r2SCAN+U+rVV10 gives KIn2TiBr6 in P-1, #2 an onset of opposite-spin states below the top of the valence band of 0.57 eV and an opposite-spin conduction band edge above the CBM of 0.64 eV.
r2SCAN+U predicts that Sr(VO)2(PO4)2 in Fdd2, #43 has an onset of opposite-spin states below the top of the valence band of 1.39 eV and an opposite-spin conduction band edge above the CBM of 0.83 eV.
r2SCAN+rVV10 gives C13H8CuN4O6 in P-1, #2 an onset of opposite-spin states below the top of the valence band of 0.00 eV and an opposite-spin conduction band edge above the CBM of 0.11 eV.
r2SCAN+U gives Na4MnSbO6 in P1, #1 an onset of opposite-spin states below the top of the valence band of 1.48 eV and an opposite-spin conduction band edge above the CBM of 0.92 eV.
r2SCAN+U gives KCaNpBr6 in P-31c, #163 an onset of opposite-spin states below the top of the valence band of 1.48 eV and an opposite-spin conduction band edge above the CBM of 0.85 eV.
r2SCAN+U predicts that RbCr(SO4)2 in P-3, #147 has an onset of opposite-spin states below the top of the valence band of 0.72 eV and an opposite-spin conduction band edge above the CBM of 0.79 eV.
r2SCAN+rVV10 gives C2H8CuMoN2O4 in P2_1/c, #14 an onset of opposite-spin states below the top of the valence band of 0.09 eV and an opposite-spin conduction band edge above the CBM of 1.51 eV.
r2SCAN+U+rVV10 gives K2Co(CO3)2·4H2O in P2_1/c, #14 an onset of opposite-spin states below the top of the valence band of 0.11 eV and an opposite-spin conduction band edge above the CBM of 1.00 eV.
r2SCAN+rVV10 gives C26H24Br2CuN4O8 in P-1, #2 an onset of opposite-spin states below the top of the valence band of 0.02 eV and an opposite-spin conduction band edge above the CBM of 0.38 eV.
r2SCAN+rVV10 predicts that TlCdPuTe3 in Cmcm, #63 has an onset of opposite-spin states below the top of the valence band of 0.56 eV and an opposite-spin conduction band edge above the CBM of 0.92 eV.
r2SCAN+rVV10 gives Pa2ICl8 in C2/m, #12 an onset of opposite-spin states below the top of the valence band of 2.09 eV and an opposite-spin conduction band edge above the CBM of 0.42 eV.
r2SCAN+rVV10 predicts that NbSeI in R3m, #160 has an onset of opposite-spin states below the top of the valence band of 0.22 eV and an opposite-spin conduction band edge above the CBM of 0.16 eV.
r²SCAN predicts that Cr2Se3 in R-3c, #167 has an onset of opposite-spin states below the top of the valence band of 0.30 eV and an opposite-spin conduction band edge above the CBM of 0.94 eV.
r²SCAN gives TlCr2V3S8 in Cm, #8 an onset of opposite-spin states below the top of the valence band of 0.07 eV and an opposite-spin conduction band edge above the CBM of 0.06 eV.
r2SCAN+U+rVV10 gives V3SBr6Cl in Cm, #8 an onset of opposite-spin states below the top of the valence band of 0.58 eV and an opposite-spin conduction band edge above the CBM of 1.05 eV.
r2SCAN+rVV10 gives EuGeS3 in P-1 an onset of opposite-spin states below the top of the valence band of 2.38 eV and an opposite-spin conduction band edge above the CBM of 0.08 eV.